Simulation summary

Formula  Symmetry  Functional  DMC atomization energy per atom [eV/atom]
BeAl2S4  I-42m  diffusion Monte Carlo on cohesion (with LDA's fixed nodes)  4.48
Rb2Na(CO3)F  C2  diffusion Monte Carlo on cohesion (with LDA's fixed nodes)  4.60
zirconium nitride fluoride  P2_1/c  diffusion Monte Carlo on cohesion (with LDA's fixed nodes)  6.703
MgZr(BO3)2  R-3  diffusion Monte Carlo on cohesion (with LDA's fixed nodes)  6.74
BaP8  P-1  diffusion Monte Carlo on cohesion (with LDA's fixed nodes)  3.57
CaBeSi2Sb4  I-4  diffusion Monte Carlo on cohesion (with LDA's fixed nodes)  3.10
PbAl2Sb2O7  R32  diffusion Monte Carlo on cohesion (with LDA's fixed nodes)  5.05
Zr2N2Se  P6_3/mmc  diffusion Monte Carlo on cohesion (with LDA's fixed nodes)  6.70